First-principles data

At the r²SCAN level, La2Rh4AuAs3 (P-4m2) shows a shortest Rh–As distance of 2.36 Å, a shortest Rh–Au distance of 2.63 Å and a shortest La–Rh distance of 3.15 Å. At the r2SCAN+U+rVV10 level, NaTl<sub>2</sub>MnCl<sub>5</sub> (sodium thallium manganese chloride) (Cmc2<sub>1</sub>, orthorhombic) shows a formation enthalpy of -1.5 eV/atom. According to r²SCAN, TiFe3C (Pm-3m) has a principal EFG component V<sub>zz</sub> at the C site of 0.01 ×10²¹ V/m². At the r²SCAN level, VMnFe2 (F-43m) shows a position of the reflectivity dip of 390 nm and a reflectance at the local minimum of the reflection spectrum of 50 %. At the r²SCAN level, AuV2TiN (P4/mmm) shows a V/N of 13 A^3/atom. According to r²SCAN, Hf<sub>3</sub>Ru<sub>3</sub>Ge<sub>2</sub>Si (P-62m, hexagonal) has a 5d-projected electron count per Hf site in the occupied bands of 3.0, a DOS-weighted average of E − E<sub>F</sub> over occupied Hf 5d states of -3.12 eV, a 4d-projected electron count per Ru site in the occupied bands of 7.4, a DOS-weighted average of E − E<sub>F</sub> over occupied Ru 4d states of -2.87 eV, a 4s-projected electron count per Ge site in the occupied bands of 1.2 and a DOS-weighted average of E − E<sub>F</sub> over occupied Ge 4s states of -9.94 eV. According to r²SCAN, BiGaRh<sub>2</sub>S<sub>6</sub> (bismuth gallium rhodium sulfide) (P2<sub>1</sub>/m, monoclinic) has a second-order elastic constant C<sub>11</sub> of 85.4 GPa, a second-order elastic constant C<sub>12</sub> of 35.1 GPa, a second-order elastic constant C<sub>13</sub> of 26.2 GPa, a second-order elastic constant C<sub>22</sub> of 171 GPa, a second-order elastic constant C<sub>23</sub> of 42.5 GPa and a second-order elastic constant C<sub>33</sub> of 108 GPa. According to r²SCAN, ordered In<sub>0.75</sub>Al<sub>0.25</sub> (R-3m, rhombohedral) has a calculated E<sub>g</sub> of 0.0 eV.